When a (110)-oriented surface of Ta2Nb2Ru in No. 139 (thickness t = 9.0 Å) is calculated with HSE06, the work function φ is 4.58 eV.
When the (110) surface of CaYIr in F-43m (21.4 Å film) is calculated with r2SCAN+D3(BJ)-ATM+SOC, the work function φ is 3.04 eV.
We ran r²SCAN on a (100)-oriented surface of SrNiGa3 in No. 107 (thickness t = 6.4 Å) and found that its work function φ is 3.66 eV.
We ran r²SCAN on a free-standing 2D crystal of Sn3Se4 in No. 166 (2-layer slab) and found that its work function φ is 5.15 eV.
When a (001)-oriented surface of Ta4InSe4S4 in No. 216 (thickness t = 10.4 Å) is calculated with PBEsol, the work function φ is 4.57 eV.
We ran PBEsol on a (001)-oriented surface of ZrGa2Al3 in No. 15 (thickness t = 3.9 Å) and found that its work function φ is 4.44 eV.
We ran PBEsol on a (100)-oriented surface of CoAlGe in No. 129 (thickness t = 5.8 Å) and found that its work function φ is 4.80 eV.
When a (100)-oriented surface of CaRuIrSi2 in No. 119 (thickness t = 8.2 Å) is calculated with HSE06, the work function φ is 4.28 eV.
When the (100) surface of Ni3Cu4 in C2/m (16.1 Å film) is calculated with r2SCAN+rVV10, the work function φ is 4.46 eV.
When a (11-20)-oriented surface of Mg4IrRhGe2 in No. 187 (thickness t = 10.7 Å) is calculated with PBEsol, the work function φ is 4.26 eV.
We ran PBEsol on a (110)-oriented surface of Heusler NbCo2Ga (thickness t = 8.3 Å) and found that its work function φ is 4.52 eV.
When the (11-20) surface of Zr3Ta2AlC2 in P3m1 (7.9 Å film) is calculated with r2SCAN+SOC, the work function φ is 3.24 eV.